Simulation summary

α-O (C2/m) by PBEsol+D3(BJ) -> largest atomic spin magnetic moment 0.809 μ_B
AlAu2Ce (Fm-3m) by PBEsol+SOC -> largest atomic spin magnetic moment 0.322 μ_B, maximum magnitude of the site-projected orbital moment 0.250 μ_B
MoTe4V (P-6m2) by PBEsol+SOC -> largest atomic spin magnetic moment 0.910 μ_B, maximum magnitude of the site-projected orbital moment 0.035 μ_B
O4Rb4Ru (C2/m), under +3.38% shear between [100] and [010] by HSE06 -> largest atomic spin magnetic moment 1.143 μ_B, E(ε) − E(0) 0.511 meV atom⁻¹, τ_shear 0.220 GPa
DyO4W (Cmmm) by r²SCAN -> largest atomic spin magnetic moment 4.838 μ_B
MnO (Cmc2_1) by r²SCANh (remark: doubtful: it relaxed to a cell whose proportions differ from the given one's by over 8%) -> largest atomic spin magnetic moment 4.179 μ_B [observed: MnO (Fm-3m): ordered moment 4.58 μB (for Mn)]
MoSe2Te2Zr (P2/m) by M06-SX -> largest atomic spin magnetic moment 1.618 μ_B
MnBeZn2O4 (I-42m), on the lattice of MgBeZn2O4 by MS0 -> largest atomic spin magnetic moment 4.435 μ_B
CaF6VZn (P312), with the lattice vectors of SrVZnF6 by PBEsol -> largest atomic spin magnetic moment 2.389 μ_B
CaF6Re (R-3), (11-20) plane strained biaxially by +2% by LDA -> largest atomic spin magnetic moment 2.436 μ_B
Cr2La2O3S2 (I4/mmm) by r²SCAN (remark: not the ground state; doubtful: two programs disagree under PBEsol) -> largest atomic spin magnetic moment 3.263 μ_B
BaCo2F6 (P-31m), uniaxial [11-20] strain of +0.8% by r²SCAN -> largest atomic spin magnetic moment 2.700 μ_B, E(ε) − E(0) 0.121 meV atom⁻¹, uniaxial tensile stress (negative in compression) 0.310 GPa